Calculated properties

formula & case & functional & remark & result \\
\hline
sapphire (Al2O3) & Ge_Al–Hf_Al pair, charge 0, atom: Ge with 3 O at 1.87 Å, part of the defect & HSE06 ΔSCF on r2SCAN geometries & such values missed their lab check & core-level Ge 2p binding-energy shift (relative to Ge on Al's site at charge +1) -2.28 eV \\
GeO2 on (001) germanium & Ge atom (bonded to 2 O at 1.76 to 1.98 Å and 2 Ge at 2.42 to 2.45 Å; 2.4 Å from the defect's centre; 1.0 Å into the Ge from the interface) at interstitial H (charge +1; 1.0 Å into the amorphous GeO2 from the interface) in a stack & HSE06 ΔSCF & atoms' shifts narrowly missed their lab check; one small model of the interface & core-level Ge 2p binding-energy shift (relative to the same atom without the defect) 0.70 eV \\
4H-SiC & Ge_Si–Ti_Si pair, 4H polytype, charge 0, on the Si site with 4 C at 1.89 to 1.90 Å and the Si site with 4 C at 1.88 to 1.89 Å, atom: Ge with 4 C at 1.95 to 1.97 Å, part of the defect & r2SCAN ΔSCF & such values missed their lab check & core-level Ge 2p binding-energy shift (relative to Ge on Si's site at charge 0) 0.01 eV; initial-state part of the Ge 2p shift (relative to Ge on Si's site at charge 0) 0.03 eV; final-state (screening) part of the Ge 2p shift (relative to Ge on Si's site at charge 0) -0.02 eV \\
Ge & point defect Au_Ge, at the measured lattice, charge +1, atom: Ge with 1 Au at 2.41 Å and 3 Ge at 2.44 Å, 2.4 Å from the defect & r2SCAN ΔSCF & such values missed their lab check; the ground state's spin is unsure; one k-point can split like atoms by about 0.3 eV; less sure, as charge may have moved towards the hole & core-level Ge 2p binding-energy shift (relative to the perfect crystal) -0.46 eV; final-state (screening) part of the Ge 2p shift (relative to the perfect crystal) -0.05 eV \\